First-principles data

HISS predicts that substitutional nitrogen (N_O) with additional hydrogen near the a-SiO2/a-InGaZnO4 heterointerface (at a depth of 1.3 Å in amorphous InGaZnO4 from interface 1) (remark: one site in one model; includes a wider rearrangement of the stack; the passivant doesn't stay bonded at the defect; its depth differs with its charge; not checked against measurements) has a binding energy of H relative to a free H atom (positive if bound), charge state +2 before and after binding of 4.30 eV.
r²SCAN predicts that O on N's site with added H near the interface of Al2O3 on GaN(0001) (Ga-face GaN(0001)/Al2O3, interface no. 1, 4.1 Å on the GaN side) (remark: one site in one model; not checked against measurements) has a binding energy of H relative to a free H atom (positive if bound), charge state +1 before and after binding of -0.35 eV.